With LAK on r2SCAN geometries, we obtain for an In atom (bonded to 5 O; 3.23 Å from the defect) at an O vacancy holding one H (charge +1; as H on metal; the missing O was bonded to 4 In; nearest metals In at 2.0 Å, In at 2.3 Å, In at 2.5 Å, In at 2.9 Å and Zn at 3.4 Å) in In-Zn-O in the amorphous phase (In:Zn at. ratio 5:1) (remark: such values missed their lab check, which had only other elements; a learned potential made the glass) a quadrupole coupling C_Q of ¹¹⁵In of 174 MHz.
With harmonic transition-state theory on r2SCAN+rVV10//rev-vdW-DF2, we obtain for H loss from adsorbed NH3 to give NH2* and H* on Ir(111) after preadsorption of 1.2 C5H5 per nm² (1.61 nm² cell) (remark: the same calculation in rev-vdW-DF2 missed its lab check on clean surfaces' barriers; any barrier to entering the layer is left out) a log10 of the reaction probability per collision from the gas (300 °C, if the layer doesn't block it) of -3.2.
Calculations on one impact of a neutral 25 eV He atom on pristine W(100) (incident along the normal, on a line that passes 1.81 Å from W at the top and 1.89 Å from W at the top, slab at 0 K) with r2SCAN+rVV10 on r2SCAN geometries (remark: not checked against measurements; one trajectory, not a mean) yield a lasting energy change (of the relaxed slab and whatever left it, at rest, over the untouched slab and the free projectile) of 1.69 eV.
With PBEsol on r2SCAN geometries, we obtain for Ta on Cu's site in amorphous Cu50Zr50 (mean over sites) (remark: not checked against measurements; a learned potential made the glass) a substitution energy (against bulk Ta and bulk Cu) of 1.18 eV.
With PBE0-D3(BJ) on r2SCAN+rVV10 geometries, we obtain for the reaction Si-O + H2 → Si-H + H-O of one molecule with one Si-O bond in SiO2 in a low-density amorphous state (at one 1.62 Å bond picked for a low transition state, with the attacked Si bonded to 4 O, and the leaving O to 2 Si at an angle of 129° to the bond) (remark: the glass is a bond-switching model) a theoretical gap of the cell at Γ (before the molecule comes) of 8.24 eV, a theoretical gap of the cell at Γ (with the molecule beside it, before it reacts) of 8.28 eV, a theoretical gap of the cell at Γ (at the transition state) of 7.82 eV and a theoretical gap of the cell at Γ (in the product) of 8.02 eV.
Calculations on palladium diffusing by the vacancy mechanism in VN in P-6m2, no. 187 (on N's site, paired with a vacancy of N) with RPBE on r2SCAN geometries (remark: the same calculation in r2SCAN missed its lab check; an upper bound) yield an activation energy of diffusion at a fixed vacancy concentration of 2.12 eV.
Calculations on the reaction Si3H8* → SiH3SiH2SiH2* + H* on Si-terminated PtSi(011) (axes b < a < c) precovered with 3.8 CH3 per nm² (1.58 nm² cell) with harmonic transition-state theory on RPBE//rev-vdW-DF2 (remark: the reactant is unbound in this method, so this means little) yield a log10 of the forward rate constant in s⁻¹ (200 °C) of 4.3, a log10 of the forward rate constant in s⁻¹ (300 °C) of 5.5 and a log10 of the forward rate constant in s⁻¹ (400 °C) of 6.4.
With DFT (r2SCAN), we obtain for the complex formed by a substitutional tellurium impurity and a substitutional selenium impurity in Si-I (in its lowest form at each charge) a lowest principal value of the elastic dipole (positive if it expands the crystal) (charge +2, Fermi level at the valence band top) of 7.9 eV, a middle principal value of the elastic dipole (positive if it expands the crystal) (charge +2, Fermi level at the valence band top) of 7.9 eV and a highest principal value of the elastic dipole (positive if it expands the crystal) (charge +2, Fermi level at the valence band top) of 18.7 eV.
Calculations on an H atom (of a hydroxyl; nearest O at 1.000 and 1.67 Å; its O has Ga at 2.00 Å (which has 5 O), In at 2.13 Å (5 O), In at 2.47 Å (5 O)) at interstitial H (charge +1; as a hydroxyl; nearest metals Zn at 2.5 Å, Ga at 2.5 Å, Zn at 2.5 Å, In at 2.7 Å and In at 2.7 Å) in amorphous oxide with a metal composition of In:Ga:Zn = 2:1:2 with LAK on r2SCAN geometries (remark: such values missed their lab check, which had only other elements; a learned potential made the glass; includes a lasting rearrangement of the glass) yield a quadrupole coupling C_Q of ²H of 0.192 MHz and a field-gradient asymmetry η of 0.06.
Calculations on an O atom (bonded to 2 Si at 1.60 to 1.62 Å with an angle of 163°; 2.7 Å from the defect's centre; 3.8 Å into the amorphous SiO2 from the interface) at a Si dangling bond (backed by three O) with added CH3 (charge 0; 2.8 Å into the amorphous SiO2 from the interface) in a stack of SiO2-on-silicon system with (001) substrate orientation with HSE06 ΔSCF (remark: atoms' shifts narrowly missed their lab check; one small model of the interface) yield a core-level O 1s binding-energy shift (relative to the mean line inside the amorphous SiO2 without the defect) of -0.36 eV.
With r2SCAN+rVV10, we obtain for initially bare 4H-SiC(11-20), after adsorbing 14.9 S per nm² (1.07 nm² cell) (remark: a rebuilt layer, which a real surface needn't reach; this method missed its lab check on level shifts) a shift of the vacuum level from the unmodified surface (against the potential deep in the slab) of 0.43 eV.
With one-shot HSE06 on r2SCAN+rVV10 orbitals and geometries, we obtain for a Pca2_1 HfO2 (100) slab in vacuum (6 cation layers) (polar axis c, 1×2 cell, bare, doped with 1 N for O and 1 F for O per 51 Å² cell, dopants in the outermost cation layer) (remark: not checked against measurements) a solution energy (taking up HF and NH3 and giving off H2O) of 0.982 eV per N.
Calculations on the reaction Ga(CH3)2* → GaCH3* + CH3* (decomposition of an adsorbed fragment; the group's CH3 moves to a surface In atom that is bonded to its site, and its Ga atom bonds to a surface As atom that is two bonds from its site) at two bonded surface atoms (In-CH3 and As-Ga(CH3)2) on otherwise unpassivated InAs(110) surface (1.57 nm² cell) with r2SCAN+rVV10 yield a zero-point correction to the activation barrier of -0.02 eV and a zero-point correction to the reaction energy of 0.00 eV.
With r2SCAN+rVV10 + harmonic transition-state theory on rescaled r2SCAN geometries and vibrations, we obtain for interstitial boron (B_i) diffusion in Mo2C in Pbcn, no. 60 (in the slowest direction, along [010]) (remark: not checked against measurements; one saddle of the network is mostly a move of host atoms, with an assumed prefactor; most of the impurity would be trapped at vacancies, so a measured diffusivity would be lower) a log10 of the diffusivity in m²/s (100 °C) of -44.1, a log10 of the diffusivity in m²/s (400 °C) of -27.1, a log10 of the diffusivity in m²/s (800 °C) of -19.2, an activation energy of diffusion (Arrhenius slope at 400 °C) of 2.83 eV and a log10 of the diffusion prefactor D0 in m²/s (400 °C) of -5.8.
Calculations on the complex formed by interstitial oxygen and interstitial fluorine in zinc-blende SiGe (an ordered alloy, charge 0, spin 1/2, about Cs symmetry, nucleus: Si with 4 Ge at 2.39 to 2.40 Å, 5.95 Å from the atom with the most spin) with DD-PBE0 on HSE06 geometries (remark: this charge is never the stable one; sensitive to the k-mesh) yield a net spin on the atom (in its Voronoi cell) of 0.020 electrons.
Calculations on gaseous SiH(OH)2 (name: hydridodihydroxosilicon) with binary-encounter-Bethe (BEB) theory on G0W0 levels//ωB97X-D3(BJ) (remark: this method missed its lab check) yield a peak total electron-impact ionization cross section of 7.44 Å².
With PBE0-D3(BJ)/SMD//B3LYP-D4, we obtain for the aqueous cleavage of the Ga-O bond of Ga(OH)2(H2O)-OIn(OH)2(H2O) (a cluster model of an oxide of In, Ga, Zn or Sn, such as IGZO or ITO) by HF2⁻ (3 further explicit waters, etchant at 1 mol/L, an alternative to the lowest path found, a path on which the metal first binds the new group) (remark: this method missed its lab check; the metal has fewer neighbors than in many solids, so may react far more easily than its film; the metal may hold too few waters; ωB97M-V's barriers on metals are below measured ones; forms with a further bridge, which can be much lower, were left out) a Gibbs energy barrier at 25 °C (largest rise from the reactants or any minimum reached first) of 35.0 kJ/mol.
With DFT-PBEsol, we obtain for randomly distributed Sn_Rh substitutional defects in Rh in Fm-3m, no. 225 (2.9 per 100 lattice sites) a root-mean-square displacement of the atoms from their lattice sites of 0.04 Å and a largest principal strain against the perfect crystal at equal volume (in any cell, uncertain by up to 2 points) of 0.2 %.
Calculations on Ce in place of Zr at the 180° domain wall on (010) in polar orthorhombic (Pca21) ZrO2 (with the tetragonal pattern reversed and the polar layers in register, which is locally Pbca, charge 0, defect at (0, 0, 0) of the non-polar parent's cell, one defect per 54 Å² of wall) with r2SCAN on r2SCAN+rVV10 geometries (remark: not checked against measurements) yield a binding energy to the wall (positive if they attract) of 0.017 eV and a size of its energy difference between the two domains of 0.000 eV.
Calculations on the gas-phase conversion of SiBr4 to SiBr3SiCl3 via silylation by SiHCl3 with release of HBr with ωB97M-V//ωB97X-D3(BJ) yield a Eckart tunneling factor at the highest transition state (100 °C) of 1.9, a Eckart tunneling factor at the highest transition state (200 °C) of 1.5, a Eckart tunneling factor at the highest transition state (300 °C) of 1.3 and a Eckart tunneling factor at the highest transition state (400 °C) of 1.2.
Calculations on a near-interface interstitial H atom in the Al2O3-on-In0.5Ga0.5As(110) stack (0.1 Å into the amorphous Al2O3 from interface 2, the lower (110) face of In0.5Ga0.5As against Al2O3, bonded to 1 As at charge +1, bonded to 1 As at charge -1) with DFT (r2SCAN) (remark: one site in one model; one charge is only metastable; not converged with the cell's size; the same calculation in HSE06 missed its lab check) yield a transition level above valence band of In0.5Ga0.5As (+1/-1) of 0.20 eV and a transition level above valence band of In0.5Ga0.5As (0/-1) of -0.66 eV.
Calculations on the F_O defect in a-In-Zn-O (In/Zn = 1/3) (at an O site originally bonded to Zn at 1.95 Å, Zn at 1.99 Å, Zn at 2.04 Å, In at 2.08 Å, Fermi level at the conduction band minimum, against ½F2 and ½O2) with DD-PBE0 (remark: a learned potential made the glass; not checked against measurements; one site in one model; may include the glass's own relaxation; includes a lasting rearrangement of the glass) yield a formation energy (charge +1) of -1.32 eV.
Calculations on the reaction Ti(CH3)2Cp2(g) + 1/2 Si2H6(g) → TiSi(s) + 16/7 CpH(g) + 3/2 H2(g) + 4/7 CH4(g) with ωB97M(2) with measured sublimation enthalpies and rev-vdW-DF2's formation energy of the solid (remark: the same calculation in ωB97M-V missed its lab check) yield a reaction enthalpy at 298 K of 0.35 eV.
Calculations on the band of the twist of NH2 bonded to Hf and Si (mixed with the rock of NH2 bonded to Hf and Si; the lower in wavenumber of 2 such; one mode per cell) at the reacting site after the step N-H* + N-Hf(NH2)3* → (N)2Hf(NH2)2* + NH3 (earlier: HfCl4 binds at N-H and loses Cl as HCl, then NH3 replaces the grafted group's Cl with NH2, releasing HCl (three times)) on β-Si3N4(0001) with 6.0 NH2 and 6.0 NH per nm² (1.5 nm² cell) with r2SCAN+rVV10 (remark: such values missed their lab check in r2SCAN+rVV10; the product may have lower forms) yield a harmonic wavenumber of 892 cm-1.
With HISS, we obtain for interstitial H near the interface of orthorhombic HfO2(100) on amorphous Al2O3 (0.2 Å into the amorphous Al2O3 from interface 1, bonded to 1 O at charge +1, bonded to 2 Al at charge -1) (remark: one site in one model; the H stays a proton, with its electrons on the stack's own atoms; its depth differs with its charge; the same calculation in HSE06 missed its lab check) an effective correlation energy U (charge 0) of -2.94 eV.
With DFT (LDA), we obtain for a perovskite BaTiO3 supercell of 8 formula units with 1 Ti replaced by Sc and another 1 by Nb (lowest arrangement found, stress-free, space group Cm, pseudocubic axes a ≤ b ≤ c) (remark: the same calculation in PBEsol on the r2SCAN+rVV10 structure missed its lab check) an optical permittivity along a of 5.98, an optical permittivity along b of 5.98 and an optical permittivity along c of 5.76.
Calculations on the reaction Mo(PhEt)2* → Mo(PhEt)* + PhEt* on Mo(321) precovered with 7.8 H per nm² (1.67 nm² cell, PhEt: ethylbenzene) with r2SCAN+rVV10//rev-vdW-DF2 (remark: the same calculation in rev-vdW-DF2 missed its lab check on clean surfaces' barriers; any barrier to entering the layer is left out; DFT didn't follow the whole path) yield an energy of the transition state relative to the gas-phase reactant of -4.98 eV.
Calculations on interstitial platinum in Ga3AlP4 in P-43m, no. 215 (an ordered alloy) with DD-RSH-CAM (remark: a lower state may be missing; this method missed its lab check on levels) yield an emission width at 300 K (electron capture at charge +1) of 0.31 eV.
Calculations on a C atom (in C8H26HfN4; bonded to 3 H and N; one of 8 alike) of reacted Hf(NMe2)4 (turned into C8H26HfN4 (with H2 from the slab, on O)) on AlN(0001), with OH on three in four of the top Al atoms and H2O on the rest (coverage 1.00 per nm²) with r2SCAN+rVV10 (remark: the slab has an unscreened polarization field; the surface is metastable, as it has a lower form; other products may be lower) yield a shortest bond length C-H of 1.09 Å, a longest bond length C-H of 1.10 Å, a bond length C-N of 1.45 Å and a height above the adsorbate-free surface's top heavy atom of 5.1 Å.
Calculations on an O atom (bonded to 4 In; 3.87 Å from the defect) at interstitial H (charge -1; as a hydroxyl; nearest metals In at 2.5 Å, In at 2.7 Å, In at 2.8 Å, In at 2.9 Å and In at 2.9 Å) in amorphous In2O3 with HSE06 on r2SCAN geometries (remark: such values missed their lab check; a learned potential made the glass; it may ionize in a larger cell; metals trap two of the electrons, and in HSE06 such forms are almost never as stable as charge +1; includes a lasting rearrangement of the glass) yield a quadrupole coupling C_Q of ¹⁷O of -1.95 MHz.
With r2SCAN+rVV10, we obtain for a surface Ru atom (bonded to H and 9 Ru, and to Si of the adsorbate; 1.1 Å below the adsorbate-free surface's top heavy atom) beside reacted SiH3(NEt2) (split into C4H11NSi (on O and Ru) and 2 × H (on Ru)) on Ru(0001)-(2×2) with 0.25 ML of O in hcp sites (coverage 0.99 per nm²) (remark: other products may be lower) a bond length Ru-H of 1.63 Å, a shortest bond length Ru-Ru of 2.64 Å, a longest bond length Ru-Ru of 2.74 Å and a bond length Ru-Si (to the adsorbate) of 2.41 Å.
Calculations on a germanium atom occupying a lanthanum lattice site in hexagonal La2O3 in P-3m1, no. 164 (net spin 0 μB at charge +1 and 1 μB at charge 0) with DD-r2SCAN (remark: one charge is never the lowest (negative U); such values missed their lab check) yield a relaxation energy (charge +1, from the geometry of charge 0) of 2.06 eV, a Huang Rhys factor (charge +1, from the geometry of charge 0) of 60, an effective phonon energy (charge +1, along the +1/0 configuration coordinate) of 32 meV and an effective phonon energy (charge 0, along the +1/0 configuration coordinate) of 32 meV.